compound, case, theory, remark, A_iso(¹¹⁵In) [MHz], smallest-magnitude principal value of the ¹¹⁵In hyperfine tensor [MHz], ¹¹⁵In hyperfine interaction along the principal axis of second-strongest coupling [MHz], largest-magnitude eigenvalue of the In-115 hyperfine matrix [MHz]
a-InGaZnO₄ (cooling rate 270 K/ps), "In atom (neighbours O at 2.02, 2.03, 2.08 and 2.12 Å; nearest metal Zn at 3.18 Å; 5.23 Å from the defect) at an O vacancy (charge +1; the missing O was bonded to 2 In and 1 Ga; nearest metals Ga at 1.8 Å, In at 2.0 Å, In at 2.5 Å, Ga at 3.5 Å and In at 3.5 Å)", LAK on r²SCAN geometries, not checked against measurements; a learned potential made the glass; the isotropic part lacks core polarization; this form is never the stable one in HSE06, 64.1, 60.8, 61.1, 70.5
amorphous InGaZnO_x (In/Ga/Zn molar ratio 4/2/3), "In atom (neighbours O at 2.07, 2.09, 2.13, 2.20 and 2.29 Å; H at 2.38 Å; nearest metal In at 2.92 Å; 2.38 Å from the defect) at interstitial H (charge 0; as H on metal; nearest metals Zn at 1.7 Å, In at 2.4 Å, Zn at 3.0 Å, In at 3.2 Å and Zn at 3.2 Å)", HSE06 on r²SCAN geometries, a learned potential made the glass; the structure isn't a minimum in HSE06; this method's Ga and In couplings were 30 to 70% too small in two measured radicals; the isotropic part lacks core polarization; this form is never the stable one in HSE06, -119, -103, -126, -128